Calculated properties

Calculations on the gas-phase reaction HCl + cyclo[OSiH2OSiH2OSiH2] → HOSiH2OSiH2OSiH2Cl (second reactant: a molecular model of a siloxane ring of three Si; surface modeled: silica) with r2SCAN-D4//ωB97X-D3(BJ) (remark: not checked against measurements; part of the path wasn't followed, so the barrier may be higher) yield an activation enthalpy at 298 K (from separated reactants, singlet path) of 73.6 kJ/mol.
Calculations on the gas-phase reaction SiH3Me + H2O → SiH2Me(OH) + H2 with ωB97M-V//PBE0-D3(BJ) (remark: not checked against measurements; the barrier from the reactants' complex may be much higher) yield an activation enthalpy at 298 K (one step, from separated reactants) of 148.5 kJ/mol, a Gibbs energy of activation at 298 K and 1 bar (one step, from separated reactants) of 188 kJ/mol, a Gibbs energy of activation at 500 K and 1 bar (one step, from separated reactants) of 216 kJ/mol and a Gibbs energy of activation at 700 K and 1 bar (one step, from separated reactants) of 243 kJ/mol.
Calculations on the gas-phase reaction Al(dmap)I2 → Al(CH3)I2 + CH3N(CH3)CH2CHO (dmap: 1-dimethylamino-2-propoxide) with CCSD(T)//PBE0-D3(BJ) (remark: the same calculation in ωB97M-V missed its lab check on main-group barriers; the saddle lies below the separated products) yield an activation enthalpy at 298 K (one step) of 291.4 kJ/mol.
Calculations on the gas-phase reaction Sr(C5Me5)2 + H2O → Sr(C5Me5)(OH) + C5Me5H with r2SCAN-D4//PBE0-D3(BJ) (remark: not checked against measurements; the saddle lies below the separated products; the reactants first form a complex; the barrier from the reactants' complex may be much higher) yield an activation enthalpy at 298 K (one step, from separated reactants) of -26.3 kJ/mol.
Calculations on the gas-phase reaction Hf(NMe2)3(OiPr) → Hf(NMe2)3(OH) + propene with PBE0-D3(BJ) (remark: not checked against measurements) yield an activation enthalpy at 298 K (one step) of 264.4 kJ/mol and an activation entropy at 298 K and 1 bar (one step) of 2 J/(mol K).
Calculations on the gas-phase reaction AlH2I → AlH + HI with ωB97M-V (remark: this method missed its lab check on main-group barriers) yield an activation enthalpy at 298 K (one step) of 259.4 kJ/mol and an activation entropy at 298 K and 1 bar (one step) of 12 J/(mol K).
Calculations on the gas-phase reaction Be(OEt)2 → Be(OH)(OEt) + C2H4 with ωB97M-V//PBE0-D3(BJ) (remark: not checked against measurements) yield an activation enthalpy at 298 K (one step) of 267.8 kJ/mol, a Gibbs energy of activation at 298 K and 1 bar (one step) of 267 kJ/mol, a Gibbs energy of activation at 500 K and 1 bar (one step) of 266 kJ/mol and a Gibbs energy of activation at 700 K and 1 bar (one step) of 264 kJ/mol.
Calculations on the gas-phase abstraction reaction of H atoms with TiCl4 to give TiCl3 and HCl with ωB97M-V//ωB97X-D3(BJ) (remark: this method missed its lab check on activation energies) yield an activation enthalpy at 298 K (from separated reactants, doublet path) of 33.6 kJ/mol.
Calculations on the gas-phase reaction MoOF3 + NH3 → MoOF2(NH2) + HF with CCSD(T)//PBE0-D3(BJ) (remark: not checked against measurements; the saddle lies below the separated products; the barrier from the reactants' complex may be much higher) yield an activation enthalpy at 298 K (one step, from separated reactants) of 8.9 kJ/mol.
Calculations on the gas-phase reaction Ti(nPr)4 → TiH(nPr)3 + propene with ωB97M-V (remark: not checked against measurements; the saddle lies below the separated products) yield an activation enthalpy at 298 K (one step) of 109.7 kJ/mol, a Gibbs energy of activation at 298 K and 1 bar (one step) of 119 kJ/mol, a Gibbs energy of activation at 500 K and 1 bar (one step) of 122 kJ/mol, a Gibbs energy of activation at 700 K and 1 bar (one step) of 125 kJ/mol and an activation entropy at 298 K and 1 bar (one step) of -30 J/(mol K).
Calculations on the gas-phase reaction cyclo[C(CH2CH3)(SiH3)CHCHCHCH] → cyclo[C(CHCH3)CHCHCHCH] + SiH4 with r2SCAN-D4//PBE0-D3(BJ) (remark: the same calculation in ωB97M-V missed its lab check on main-group barriers) yield an activation enthalpy at 298 K (one step) of 261.9 kJ/mol.
Calculations on the gas-phase reaction Si(CH3)3(NHSi(CH3)3) + SiCl(OSiH3)3 → SiCl(CH3)3 + Si(CH3)3(NHSi(OSiH3)3) (second reactant: a molecular model of a chloride; surface modeled: silica) with r2SCAN-D4//ωB97X-D3(BJ) (remark: not checked against measurements; part of the path wasn't followed, so the barrier may be higher) yield an activation enthalpy at 298 K (from separated reactants, singlet path) of 79.8 kJ/mol.
With ωB97M-V//ωB97X-D3(BJ), we obtain for the gas-phase reaction HfCl4 + cyclo[NHSiH2NHSiH2] → Hf(cyclo[NSiH2NHSiH2])Cl3 + HCl (second reactant: a molecular model of a silazane ring of two Si; surface modeled: silicon nitride) (remark: not checked against measurements; the saddle lies below the separated products; a structure keeps a stray imaginary mode) an activation enthalpy at 298 K (from separated reactants, singlet path) of 43.2 kJ/mol.
Calculations on the gas-phase reaction InH2(iBu) → InH + isobutane with PBE0-D3(BJ) (remark: not checked against measurements) yield an activation enthalpy at 298 K (one step) of 202.8 kJ/mol and an activation entropy at 298 K and 1 bar (one step) of -2 J/(mol K).
Calculations on the gas-phase oxidative-addition pathway from Mo(CO)5 + HCl to MoHCl(CO)5 with PW6B95-D3(BJ)//ωB97X-D3(BJ) (remark: the same calculation in ωB97M-V missed its lab check on activation energies; part of the path wasn't followed, so the barrier may be higher) yield an activation enthalpy at 298 K (from separated reactants, singlet path) of -3.0 kJ/mol.
Calculations on the gas-phase reaction Ru(dmbd)(CO)2 + SiH3NHSiH3 → RuH(N(SiH3)2)(dmbd)(CO)2 (second reactant: a molecular model of an imide bridge; surface modeled: silicon nitride; dmbd: 2,3-dimethylbutadiene) with PBE0-D3(BJ)//ωB97X-D3(BJ) (remark: not checked against measurements) yield an activation enthalpy at 298 K (from separated reactants, singlet path) of 54.8 kJ/mol.